Calculated properties

(H3O)MgF3·6H2O (P31c)
functional: r2SCAN+D3
total magnetic moment per atom: 0.0 μB/atom

NbSe2Br2 (C2/m)
functional: rev-vdW-DF2
total magnetic moment per atom: 0.0 μB/atom

BaCd(CO3)2 (R-3c)
functional: hybrid DFT (HSE06)
total magnetic moment per atom: 0.0 μB/atom

K3Mn2P2F (R-3m)
functional: DFT (r2SCAN)
total magnetic moment per atom: 0.0 μB/atom